Calculated properties

GAM run on MgSc2RuC in P4/mmm, neutral Mg vacancy, 30-atom cell finished: DOS near E_F (about ±0.4 eV) = 0.480 states/eV per atom
MS-PBEl run on PdNi2Ge2 in P1 finished: DOS near E_F (about ±0.4 eV) = 0.419 states/eV per atom
HSE06 run on Pd4Mg8Ca in C2/m, Cu incorporated on the Pd sublattice, on 1 of 8 sublattice sites (remark: doubtful: it includes the strain energy of another functional's geometry) finished: substitution energy E_sub = 1.57 eV
HSE06 run on FeCoPd2P2 in P-4m2, Ag substituting for Pd, 1 in 8 finished: substitution energy E_sub = 1.24 eV
BEEF-vdW run on NiPt4Sr2Ge3 in P-4m2, neutral Ni on the Pt site (site 3 of 3), 30-atom simulation cell, with respect to the elemental phases (remark: doubtful: it includes the strain energy of another functional's geometry) finished: ΔE_f = 0.53 eV
LDA run on (001) Al2Ge2O7 surface in C2/c, 9.1 Å thick film finished: conduction band minimum below the vacuum level = 4.77 eV
N12 run on ZnCd2MgS4 in I-4, neutral Zn on the Cd site (site 2 of 2), 32-atom simulation cell, with respect to the elemental phases finished: ΔE_f = -0.26 eV
r²SCAN run on Pt3HfSe6Te2 in P3m1, neutral Pt on the Te site (site 1 of 2), calculated in a cell of 36 atoms finished: DOS near E_F (about ±0.4 eV) = 0.188 states/eV per atom
r2SCAN+SOC run on GaAl2Ir2La2 in C2/m finished: DOS near E_F (about ±0.4 eV) = 0.555 states/eV per atom, ΔE_mix vs. C2/m La2Ir2Al3 and C2/m La2Ir2Ga3 = 6.028 meV per atom
r2SCAN+rVV10 run on Fe2Si7GeAs3P5 in P1 finished: strong-absorption onset (α = 10 μm⁻¹) = 2.014 eV, R(589 nm) = 45.56 %, real refractive index (589 nm) = 5.064, imaginary part of the refractive index at 589 nm = 0.659, real refractive index (193 nm) = 1.563, imaginary part of the refractive index at 193 nm = 3.123
MS1 run on La2AuP2O in C2/m, (110) surface, 11.9 Å film (remark: doubtful: it includes the strain energy of another functional's geometry) finished: surface formation energy = 1.05 J/m^2
r²SCAN run on Ga3In5As8 in R3, Al incorporated on the Ga sublattice, on 1 of 6 sublattice sites finished: calculated energy separation between the highest filled and lowest empty states = 0.036 eV